{"compound": "TiSi(010)/Si(110) contact with Se dopant atoms on interfacial Si sites", "system": "1.59 × 10¹⁴ atoms per square centimeter", "method": "r²SCAN", "remark": "an idealized interface; this method failed its lab check", "change in electron barrier height upon doping [eV]": -0.08}
{"compound": "orthorhombic molybdenum diphosphide (111) on top of monoclinic arsenic trisulfide (010)", "method": "r²SCAN+rVV10", "d_min (film–substrate) [Å]": 2.43, "interface dipole Δ [eV]": 0.02}
{"compound": "silicon covered by amorphous Sc₀.₆Tb₀.₄O₁.₅", "method": "r²SCAN with hybrid band edges", "remark": "a learned potential made the glass; this method failed its lab check; 4f levels left out", "Ec(insulator) - Ec(semiconductor) [eV]": 1.682, "Ev(semiconductor) - Ev(insulator) [eV]": 2.811}
{"compound": "Sr₀.₅Pb₀.₅ZrO₃/bismuth indate heterojunction (substrate: BiInO₃(001))", "method": "a dielectric-dependent hybrid with spin–orbit coupling", "Ev(first layer) - Ev(second layer) [eV]": 0.096, "calculated Eg(first layer) [eV]": 4.259, "calculated Eg(second layer) [eV]": 3.432}
{"compound": "chromium(110)/rhombohedral oxyfluoride-type yttrium oxyfluoride (0001)", "method": "r²SCAN+rVV10", "remark": "this method failed a lab check: a work of adhesion's change between two substrates", "work of separation (WoS) [J/m²]": 0.65, "W_adh (upper limit 2 × metal surface energy) [J/m²]": 0.65, "equilibrium contact angle [degrees]": 142}
{"compound": "tantalum trialuminide/SiGe(001) contact", "method": "r²SCAN with HSE06 band edges", "remark": "this method failed its lab check", "Schottky barrier height for electrons [eV]": 0.47, "Schottky barrier height for holes [eV]": 0.56}
{"compound": "hexagonal niobium nitride (101̄0) on top of tetragonal Ti₅Si₄(001)", "method": "r²SCAN+rVV10", "work of interfacial separation [J/m²]": 3.30, "d_min (film–substrate) [Å]": 1.72, "work function of the film minus that of the substrate [eV]": 1.43}
{"compound": "film of tetragonal zirconium silicon selenide (001) on tetragonal lanthanum oxytelluride (102)", "method": "r²SCAN+rVV10 with HSE06 band edges", "remark": "this method failed a lab check: a barrier's change between two metals on one substrate", "Schottky barrier height for electrons [eV]": 2.59, "Schottky barrier height for holes [eV]": 0.03}
{"compound": "monolayer SnS2 on Co(10-10)", "method": "r²SCAN+rVV10", "remark": "the sheet didn't stay whole", "energy per unit area to separate the interface into unrelaxed slabs [J/m²]": 5.551, "interlayer distance [Å]": 1.368, "WF of the contact [eV]": 4.802, "change in vacuum level upon adsorption of the 2D material [eV]": 1.079}
{"compound": "YS on 6H-SiC(0001)", "method": "r²SCAN", "interfacial energy σ [J/m²]": 1.59}
{"compound": "tetragonal lutetium orthovanadate (100) on top of trigonal hafnium disulfide (0001)", "method": "r²SCAN+rVV10", "work of interfacial separation [J/m²]": 0.34, "d_min (film–substrate) [Å]": 2.92, "interface dipole Δ [eV]": 0.33}
{"compound": "P21/c Ca3WO6(010) on Pnnm OsSb2(110)", "method": "r²SCAN+rVV10", "work of interfacial separation [J/m²]": 0.85, "d_min (film–substrate) [Å]": 2.02, "interface dipole Δ [eV]": -0.46}
{"compound": "Sn₃Ru electrode on amorphous zirconia", "method": "r²SCAN with HSE06 band edges", "remark": "a learned potential made the glass; doubtful", "Schottky barrier height for holes [eV]": 3.643}
{"compound": "crystalline hafnium electrode on amorphous zirconia", "method": "r²SCAN", "remark": "a learned potential made the glass", "work function of the separated electrode [eV]": 4.220, "work per unit area to separate the interface without relaxation [J/m²]": 4.746}
{"compound": "La3S4 on β-Ga2O3(001)", "method": "r²SCAN", "interfacial energy σ [J/m²]": -0.82}
{"compound": "1L-WS₂ covered by amorphous Hf₀.₉Al₀.₁O₁.₉₅", "method": "dielectric-dependent PBE0", "remark": "a learned potential made the glass; this method failed its lab check", "calculated band-gap energy of the gate insulator [eV]": 6.067}
{"compound": "tetragonal potassium tetrachloropalladate(II) (111) on top of trigonal selenium(101̄0)", "method": "r²SCAN+rVV10", "work of interfacial separation [J/m²]": 0.17, "d_min (film–substrate) [Å]": 3.24, "interface dipole Δ [eV]": 0.01}
{"compound": "cubic titanium cobalt antimonide (110) on top of zinc-blende boron nitride (110)", "method": "r²SCAN+rVV10 with HSE06 band edges", "Ev(film) - Ev(substrate) [eV]": 1.81, "Ec(film) - Ec(substrate) [eV]": -2.59}
{"compound": "Ni₄B₃/diamond(001) contact", "method": "r²SCAN with HSE06 band edges", "remark": "this method failed its lab check", "Schottky barrier height for electrons [eV]": 4.29, "Schottky barrier height for holes [eV]": 1.01}
{"compound": "I4/mcm Ta2B(001) on F-43m NiMnSb(100)", "method": "r²SCAN+rVV10", "work of interfacial separation [J/m²]": 4.63, "d_min (film–substrate) [Å]": 2.46, "work function of the film minus that of the substrate [eV]": 1.05}
{"compound": "D03 triiron silicide (100) on top of tetragonal titanium aluminide (001)", "method": "r²SCAN+rVV10", "work of interfacial separation [J/m²]": 5.46, "d_min (film–substrate) [Å]": 2.53, "work function of the film minus that of the substrate [eV]": -0.45}
{"compound": "Fm-3m Ca(111) on P-3m1 Tm2O2S(0001)", "method": "r²SCAN+rVV10 with HSE06 band edges", "remark": "this method failed a lab check: a barrier's change between two metals on one substrate; 4f levels left out", "Schottky barrier height for electrons [eV]": 0.40, "Schottky barrier height for holes [eV]": 3.74}
{"compound": "copper(001)/orthorhombic perovskite-type strontium stannate (001)", "method": "r²SCAN+rVV10 with HSE06 band edges", "Schottky barrier height for electrons [eV]": 0.48}
{"compound": "tetragonal InGaAs₂(100) [zincblende (110)] on top of tetragonal AlInAs₂(100) [zincblende (110)]", "method": "HSE", "remark": "not checked against measurements", "Ev(film) - Ev(substrate) [eV]": 0.25, "Ec(film) - Ec(substrate) [eV]": -0.58}